{"compound": "NbZr2HfS8", "space_group": "C2/m", "system": "two-dimensional structure, 2-layer", "method": "r2SCAN+D3(BJ)", "density of states within about 0.2 eV of the Fermi level [states/eV per atom]": 0.320}
{"compound": "Ru2MgGe2(100) surface", "space_group": "I4/mmm", "system": "slab thickness = 8.4 Å", "method": "hybrid DFT (HSE06)", "density of states within about 0.2 eV of the Fermi level [states/eV per atom]": 0.264}
{"compound": "Sn2AuCo3(10-10) surface", "space_group": "P-3m1", "system": "slab thickness = 7.5 Å", "method": "PBEsol+SOC", "density of states within about 0.2 eV of the Fermi level [states/eV per atom]": 1.214, "largest spin moment on one atom [μB]": 1.724, "largest orbital moment on one atom, in size [μB]": 0.156}
{"compound": "GaNiV", "space_group": "I4mm", "method": "vdW-DF3-opt1", "density of states within about 0.2 eV of the Fermi level [states/eV per atom]": 0.695, "mean Fermi velocity [10⁵ m/s]": 2.824}
{"compound": "PtSrAs(11-20) surface", "space_group": "P-6m2", "system": "slab thickness = 8.5 Å", "method": "DFT (PBEsol)", "density of states within about 0.2 eV of the Fermi level [states/eV per atom]": 0.737}
{"compound": "RhW(101) surface", "space_group": "P4/mmm", "system": "slab thickness = 11.2 Å", "method": "DFT (r2SCAN)", "density of states within about 0.2 eV of the Fermi level [states/eV per atom]": 0.739}
{"compound": "Cu3Au2(101) surface", "space_group": "I4/mmm", "system": "slab thickness = 9.0 Å", "method": "DFT (r2SCAN)", "density of states within about 0.2 eV of the Fermi level [states/eV per atom]": 0.271}
{"compound": "CrMoTa4(110) surface", "space_group": "P4/mmm", "system": "slab thickness = 6.7 Å", "method": "HSE03", "density of states within about 0.2 eV of the Fermi level [states/eV per atom]": 0.886}
{"compound": "manganese disilicide", "system": "(001)-oriented film, ~15 Å thick, outermost Si replaced by Sn", "method": "DFT (PBEsol)", "density of states within about 0.2 eV of the Fermi level [states/eV per atom]": 0.554, "spin polarisation near the Fermi level [%]": 48.30, "largest spin moment on one atom [μB]": 0.623}
{"compound": "ZrMgSb2(10-10) surface", "space_group": "P-3m1", "system": "slab thickness = 3.5 Å", "method": "MS-B86bl", "density of states within about 0.2 eV of the Fermi level [states/eV per atom]": 0.427}
{"compound": "Sc2Mn3Ge", "space_group": "P63/mmc", "system": "(10-10) surface, 4.2 Å film", "method": "DFT (r2SCAN)", "density of states within about 0.2 eV of the Fermi level [states/eV per atom]": 0.779, "spin polarisation near the Fermi level [%]": 34.07, "largest spin moment on one atom [μB]": 3.820}
{"compound": "In3Pd2(100) surface", "space_group": "P4/mbm", "system": "slab thickness = 7.3 Å", "method": "DFT (PBEsol)", "density of states within about 0.2 eV of the Fermi level [states/eV per atom]": 0.508}
{"compound": "AlAg3", "space_group": "R-3m", "method": "DFT (PBEsol)", "density of states within about 0.2 eV of the Fermi level [states/eV per atom]": 0.295}
{"compound": "Sc2BaS3(11-20) surface", "space_group": "P-3m1", "system": "slab thickness = 9.5 Å", "method": "vdW-DF3-opt2", "density of states within about 0.2 eV of the Fermi level [states/eV per atom]": 0.616}
{"compound": "Mg3Ag3Zn2", "space_group": "Immm", "system": "(100) surface, 6.7 Å film", "method": "HSEsol", "density of states within about 0.2 eV of the Fermi level [states/eV per atom]": 0.254}
{"compound": "Ni3Pt3Co", "system": "(010)-oriented film, slab thickness of about 7 Å, indexed in the ordered cell, Pt atoms nearest the surface replaced with Au", "method": "HSEsol", "density of states within about 0.2 eV of the Fermi level [states/eV per atom]": 0.315, "spin polarisation near the Fermi level [%]": -7.77, "largest spin moment on one atom [μB]": 2.382}
{"compound": "MnPdS2", "space_group": "R-3m", "method": "DFT (PBEsol)", "remark": "doubtful: it relaxed to a cell whose proportions differ from the given one's by over 8%", "density of states within about 0.2 eV of the Fermi level [states/eV per atom]": 0.569, "mean Fermi velocity [10⁵ m/s]": 3.051, "spin polarisation near the Fermi level [%]": 35.97, "shear modulus (Hill average) [GPa]": 43.90, "Young's modulus (Hill average) [GPa]": 115.5, "elastic constant C11 [GPa]": 121.9}
{"compound": "SnGaTe", "space_group": "R-3m", "system": "two-dimensional structure, 2-layer", "method": "r2SCAN+D3(BJ)", "density of states within about 0.2 eV of the Fermi level [states/eV per atom]": 0.049}
{"compound": "In3Ag2(100) surface", "space_group": "C2/m", "system": "slab thickness = 9.0 Å", "method": "DFT (r2SCAN)", "remark": "doubtful", "density of states within about 0.2 eV of the Fermi level [states/eV per atom]": 0.368}
{"compound": "RuWTa4(110) surface", "space_group": "P4/mmm", "system": "slab thickness = 9.0 Å", "method": "DFT (PBEsol)", "density of states within about 0.2 eV of the Fermi level [states/eV per atom]": 0.808}
{"compound": "InZnNiPd(110) surface", "space_group": "F-43m", "system": "slab thickness = 4.3 Å", "method": "DFT (PBEsol)", "density of states within about 0.2 eV of the Fermi level [states/eV per atom]": 0.531}
{"compound": "ZnSrLiF6(11-20) surface", "space_group": "P312", "system": "slab thickness = 7.7 Å", "method": "r2SCAN+D4+SOC", "density of states within about 0.2 eV of the Fermi level [states/eV per atom]": 0.836}
{"compound": "MoCu", "space_group": "P4/mmm", "system": "(101) surface, 8.7 Å film", "method": "DFT-LDA", "density of states within about 0.2 eV of the Fermi level [states/eV per atom]": 0.814}
{"compound": "GaZn2Ti3(110) surface", "space_group": "P4/mmm", "system": "slab thickness = 7.9 Å", "method": "DFT-LDA", "density of states within about 0.2 eV of the Fermi level [states/eV per atom]": 1.238}
{"compound": "IrMnSrP2(100) surface", "space_group": "I-4m2", "system": "slab thickness = 5.9 Å", "method": "DFT (PBEsol)", "density of states within about 0.2 eV of the Fermi level [states/eV per atom]": 0.614, "spin polarisation near the Fermi level [%]": -25.00, "largest spin moment on one atom [μB]": 2.273}
{"compound": "ReMo2Se6", "space_group": "Cm", "method": "MS-B86bl", "density of states within about 0.2 eV of the Fermi level [states/eV per atom]": 0.447}
{"compound": "Y6Mg2C", "space_group": "C2/m", "method": "DFT (PBEsol)", "density of states within about 0.2 eV of the Fermi level [states/eV per atom]": 1.022}
{"compound": "GeSi8C", "space_group": "R3m", "system": "(11-20) surface, 5.6 Å film", "method": "optB88-vdW", "density of states within about 0.2 eV of the Fermi level [states/eV per atom]": 0.279}
{"compound": "Pd5V(100) surface", "space_group": "Cmmm", "system": "slab thickness = 5.8 Å", "method": "optPBE-vdW", "density of states within about 0.2 eV of the Fermi level [states/eV per atom]": 1.132, "largest spin moment on one atom [μB]": 1.522}
{"compound": "Mo3Ti4", "system": "(10-11)-oriented film, ≈11-Å-thick layer, film plane {433} in the underlying cubic frame, outermost Ti exchanged for Ta", "method": "DFT (r2SCAN)", "density of states within about 0.2 eV of the Fermi level [states/eV per atom]": 1.391}
{"compound": "RhIrTi4(101) surface", "space_group": "P4/mmm", "system": "slab thickness = 8.7 Å", "method": "hybrid DFT (HSE06)", "density of states within about 0.2 eV of the Fermi level [states/eV per atom]": 0.607}
{"compound": "RuCr4(100) surface", "space_group": "I4/m", "system": "slab thickness = 12.8 Å", "method": "rev-vdW-DF2", "density of states within about 0.2 eV of the Fermi level [states/eV per atom]": 1.160}